With r²SCAN, we obtain for MnAl6Ga2 (space group P-62m) an enthalpy of formation of -0.01 eV per atom. Calculations on tetragonal SnSeS (space group P4/mbm) with SevenNet-l3i5 (machine-learned potential) yield an enthalpy of formation of -0.20 eV per atom.